Compound & Symmetry & System & experimental value & Theory & Remark & Result \\
\hline
Y$_{3}$Cu$_{2}$Pd$_{2}$Ga$_{4}$ & Cm, #8 & - & - & DFT-r2SCAN & - & V/N 18.4 Å³/atom \\
WAl5 & P6322 & Cr substituting for W, 1 in 6 & - & MS0 & doubtful: it includes the strain energy of another functional's geometry & substitution energy E$_{sub}$ 0.87 eV \\
K$_{2}$MgSnTe$_{4}$ & I$\bar{4}$2m, #121 & - & - & HLE17 & - & directional harmonic mean hole mass ⟨1/m$_{h}$*⟩⁻¹ 0.817 m₀ \\
SrO$_{2}$ & Immm, #71 & (100)-oriented surface, thickness t = 10.5 Å & - & HISS & - & valence band maximum below the vacuum level 4.77 eV \\
CaVO$_{2}$ & C2/m, #12 & Nb on the vanadium site (Nb$_\text{V}$), on 1 of 8 sublattice sites & - & DFT-PBEsol & doubtful: the moment doesn't fit the electron count, so bands are partly filled on this k-mesh & M$_{tot}$ per cell 1.458 μB; highest spin magnetic moment among all atomic sites 2.044 μB \\
Sr$_{2}$Au$_{3}$Zn$_{4}$Sn & P$\bar{4}$m2, #115 & neutral vacancy on the Au sublattice (V$_\text{Au}$) (4-fold site), 30-atom simulation cell, with respect to the elemental phases & - & r2SCAN+D3(BJ)+SOC & doubtful: it includes the strain energy of another functional's geometry & E$_{f}$ 1.19 eV \\
ScSbSeTe$_{2}$ & - & Bi on the Se site (Bi$_\text{Se}$) in a sheet, on 1 of 4 sublattice sites & - & PET-OMAD-S (machine-learned potential) & - & substitution energy E$_{sub}$ 2.35 eV \\
Ba2RuSnO6 & Fm-3m & - & - & DFT-HSE06 & - & highest spin magnetic moment among all atomic sites 1.322 μB \\
tetragonal WO$_{3}$ & P4/ncc, #130 & (101)-oriented surface, thickness t = 11.0 Å & WO3 (P21/c): work function = 5.7 eV & DFT (LDA) & - & workfunction 6.09 eV \\
TaMoRh$_{8}$ & Cmmm, #65 & - & - & RPA@r2SCAN & - & energy relative to the composition-weighted average of MoRh$_{4}$ and TaRh$_{4}$ in their I4/mmm forms -15.33 meV atom⁻¹ \\
MgSnIn$_{4}$Se$_{8}$ & R3m, #160 & neutral vacancy on the In sublattice (V$_\text{In}$) (6-fold site), periodic cell with 28 atoms & - & DFT-r2SCAN & - & average outward movement of the atoms coordinating the defect site -0.053 Å; displacement d$_{max}$ of the most displaced host atom 0.318 Å \\
Hf$_{5}$RhSb$_{2}$ & I4/mcm, #140 & (100)-oriented surface, thickness t = 10.9 Å & - & r2SCAN+D3(BJ) & doubtful: it includes the strain energy of another functional's geometry & E$_{surf}$ 1.65 J/m^2 \\
BaMg$_{3}$Ga$_{2}$ & C2/m, #12 & (110)-oriented surface, thickness t = 8.8 Å & - & DFT-HSE06 & doubtful: it includes the strain energy of another functional's geometry & E$_{surf}$ 0.85 J/m^2 \\
K$_{2}$SnSeTe & P2$_{1}$/m, #11 & - & - & DFT-r2SCAN & - & conduction-band effective mass 0.36 m₀ \\
Np$_{2}$NSb & R$\bar{3}$m, #166 & - & - & DFT-PBEsol & - & formation energy from the elements -0.41 eV per atom \\
NaBa3TaO6 & R-3c & Sb substituting for Ta, 1 in 4 & - & DFT-r2SCAN & - & theoretical largest gap near E$_{F}$ 3.986 eV; theoretical gap between the highest occupied and lowest unoccupied levels 3.986 eV \\
Ti$_{4}$In & Immm, #71 & (010)-oriented surface, thickness t = 5.8 Å & - & DFT-PBEsol & - & E$_{surf}$ 1.93 J/m^2 \\
Ru2PtCuAl2 & P4/mmm & - & - & r2SCAN+SOC & - & density of states N(E) averaged over approximately E$_{F}$ ± 0.4 eV 0.791 states/eV per atom \\
RbPS$_{3}$ & Immm, #71 & As on the P site (As$_\text{P}$), on 1 of 8 sublattice sites & - & PBE0 & - & theoretical largest gap near E$_{F}$ 3.366 eV; theoretical gap between the highest occupied and lowest unoccupied levels 3.366 eV \\
BaFeRhAs2 & I-4m2 & - & - & SevenNet-0 (machine-learned potential) & - & bulk modulus B 56 GPa \\
Hf$_{2}$Ta$_{3}$VC$_{6}$ & C2/m, #12 & (100)-oriented surface, thickness t = 14.1 Å & - & DFT-HSE06 & doubtful: it includes the strain energy of another functional's geometry & E$_{surf}$ 3.71 J/m^2 \\
Ni$_{6}$ZnCdO$_{14}$ & R3, #146 & - & - & DFT-r2SCAN & - & formation energy from the elements -0.99 eV per atom \\
In4Ga2P3As3 & Pm & - & - & DFT-HSE06 & - & theoretical largest gap near E$_{F}$ 0.884 eV; theoretical gap between the highest occupied and lowest unoccupied levels 0.884 eV \\
CoNi$_{2}$InSb & P$\bar{6}$m2, #187 & Hg on the In site (Hg$_\text{In}$), on 1 of 6 sublattice sites & - & MS-PBEl & doubtful: the cells may be in different spin or electronic states, so their differences needn't come from the stated change & density of states N(E) averaged over approximately E$_{F}$ ± 0.4 eV 0.806 states/eV per atom \\